Computed values

Formula & Case & Theory & Remark & Result \\
\hline
hcp Ru (21-31) twin boundary, H segregant & most stable interstitial site, one solute atom per 0.93 nm² & DFT (r2SCAN) & this method missed its lab check & segregation energy relative to an interstitial site in bulk Ru (negative = favorable segregation) -0.42 eV \\
boron segregated at the Ru(0001)∥N-terminated WC-type TaN(0001) coincidence interface & substituting on the most open Ru site, one solute atom per 1.01 nm², matched at 16:13 surface cells, rotated by 13.9°, TaN strained by 2.2% and 2.2% & DFT (r2SCAN) & not checked against measurements; an idealized interface, with no sites tried inside the TaN & segregation energy relative to an interstitial site in bulk Ru (negative = favorable segregation) 0.72 eV \\
O at the coincidence-site interface joining Ru(0001) to TiN(001) & one solute atom per 1.01 nm², matched at 16:11 surface cells, rotated by 4.3°, TiN strained by 3.1% and -0.2% & DFT (r2SCAN) & not checked against measurements; an idealized interface, with no sites tried inside the TiN & lowest segregation energy, referenced to an interstitial site in bulk Ru (negative values favour segregation) -2.33 eV \\
N at the coincidence boundary between Ru (0001) and trigonal α-quartz SiO2 (0001) terminated by O & most stable interstitial site, one solute atom per 0.82 nm², matched at 13:4 surface cells, rotated by 13.9°, SiO2 strained by -0.9% and -0.9% & DFT (r2SCAN) & not checked against measurements; an idealized interface, with no sites tried inside the SiO2 & segregation energy relative to an interstitial site in bulk Ru (negative = favorable segregation) -1.93 eV \\
H at the coincidence interface between Ru(0001) and bcc Ta(110) & one solute atom per 0.76 nm², matched at 6:5 surface cells, rotated by 19.5°, Ta strained by 0.2% and -1.8% & RPBE & not checked against measurements; an idealized interface, with no sites tried inside the Ta & lowest segregation energy, referenced to an interstitial site in bulk Ru (negative values favour segregation) -0.54 eV \\
O at the coincidence-site interface formed by Ru(0001) and 3C-SiC(111) with Si termination & one solute atom per 0.76 nm², matched at 4:3 surface cells, rotated by 30°, SiC strained by 1.4% and 1.4% & DFT (r2SCAN) & not checked against measurements; an idealized interface, with no sites tried inside the SiC & lowest segregation energy, referenced to an interstitial site in bulk Ru (negative values favour segregation) -2.77 eV \\
N at the Ru(0001)/Ti(0001) coincidence interface & one solute atom per 1.01 nm², matched at 16:13 surface cells, rotated by 13.9°, Ti strained by 2.2% and 2.2% & DFT (r2SCAN) & not checked against measurements; an idealized interface, with no sites tried inside the Ti & lowest segregation energy, referenced to an interstitial site in bulk Ru (negative values favour segregation) -3.92 eV \\
Ru(0001)/β-Si3N4(0001) CSL heterointerface containing O & substituting for Ru 0.2 Å from the interface plane, one solute atom per 1.58 nm², matched at 25:3 surface cells, rotated by 30°, Si3N4 strained by 2.6% and 2.6% & DFT (r2SCAN) & not checked against measurements; an idealized interface, with no sites tried inside the Si3N4; the solute relaxes over 1 Å off that site & segregation energy relative to an interstitial site in bulk Ru (negative = favorable segregation) -3.13 eV \\